At the HSE06 level, a neutral missing Hf atom (v_Hf) (next to 5 Ge, 6 Hf and 4 Ti) in ordered Hf₂.₅Ti₂.₅Ge₃ [Amm2] (32-site supercell, all Δμ = 0 relative to the elemental phases) (remark: doubtful: it includes the strain energy of another functional's geometry) shows a defect formation energy of 3.3 eV. At the LDA level, a neutral In-on-Cd antisite defect (In_Cd) in spinel In₂CdSe₄ (28-site supercell, all Δμ = 0 relative to the elemental phases) (remark: doubtful: it includes the strain energy of another functional's geometry) shows a defect formation energy of 0.2 eV. At the PBEsol level, a neutral missing C atom (Va_C) (next to 6 Ti) in MoVTi₆C₄ [R3m] (24-site supercell, all Δμ = 0 relative to the elemental phases) shows a defect formation energy of 2.6 eV. According to HSE06, the neutral Ni self-interstitial (Niᵢ) in NiIrBaAs₂ [I4̄m2] (25-site supercell, all Δμ = 0 relative to the elemental phases) (remark: doubtful: it includes the strain energy of another functional's geometry) has a defect formation energy of 0.0 eV. According to rVV10, a neutral W vacancy (next to 1 S and 5 Se) in TaW3S3Se5 [Pm] (24-atom cell, from the pure elements) has a defect formation energy of 4.0 eV. According to PET-OMat-S (machine-learned potential), a neutral missing C atom (v_C) (next to 3 Si and 1 W) in TiWSi₃C₅ [P3m1] (40-site supercell, all Δμ = 0 relative to the elemental phases) has a defect formation energy of 1.7 eV. At the PBEsol level, a neutral Al-on-Ni antisite (site 1 of 2) in Ni2CuAl3 [P21/m] (24-atom cell, from the pure elements) shows a defect formation energy of 2.2 eV. According to SOGGA, the neutral Te self-interstitial (Teᵢ) in Sn₃TiS₆Te₂ [P3m1] (36-site supercell, all Δμ = 0 relative to the elemental phases) (remark: doubtful: it includes the strain energy of another functional's geometry) has a defect formation energy of 1.1 eV.